- pristine am-InGaZnO4 surface, In atom (bonded to 3 N, and to 2 O of the surface) of intact adsorbed In(NMe2)3, adsorption density 0.86 nm⁻²: PBEsol ΔSCF on r2SCAN+rVV10 geometries (remark: not checked against measurements; one small patch, and a learned potential made the glass) core-level In 3d5/2 binding-energy shift (relative to In bonded to 3 N in gaseous In(NMe2)3) 0.44 eV